DFT results

formula	space group	method	bulk modulus B$_{0}$ [GPa]
BeZnSn$_{2}$As$_{4}$	No. 82	r2SCAN	65
GeSiB$_{5}$	No. 5	r²SCAN+rVV10	162
ZrO(SeO3)	P212121	r²SCAN+D4	37
TiRuSi	No. 62	r2SCAN	202
Rb$_{3}$P$_{6}$N$_{11}$	No. 100	PBEsol	144
ScGaAl2O6	Pna21	r2SCAN	174
Ga$_{3}$N$_{2}$O$_{2}$F$_{11}$	No. 15	r²SCAN+rVV10	37
Ti$_{4}$SiC$_{3}$	No. 166	r2SCAN	207
La$_{2}$InH	No. 129	LDA	52
La$_{2}$Pd$_{5}$Au$_{12}$	No. 166	r2SCAN	129
Ba$_{8}$Be$_{24}$O$_{31}$	No. 5	r2SCAN	136
ScHfIrPtSb$_{2}$	No. 25	r²SCAN+rVV10	149
InGaO$_{3}$	No. 148	r2SCAN	202
NaCoPtO4	Pnma	r2SCAN	164
pyrochlore lutetium stannate	-	r2SCAN	192
Li3Ti4NiPt3In3Sn	Cm	r²SCAN+rVV10	136